Computed values

bare TaN(100), cubic phase, distorted, reaction [C2H3O2]* + HfCl4 → Cl* + [C2H3O2]HfCl3* at a full inhibitor layer of acetic acid (bound by AcOH → C2H3O2* + ½ H2; 5.2 per nm²), supercell area of 1.54 nm² / r2SCAN+rVV10 (remark: the ideal slab's distortion is peculiar to this cell) / Bader charge of the reacting Ta atom at the transition state: 2.03 e / Bader charge of the reacting O atom at the transition state: -1.27 e / Bader charge of the reacting Hf atom at the transition state: 2.41 e / Bader charge of the reacting Cl atom at the transition state: -0.56 e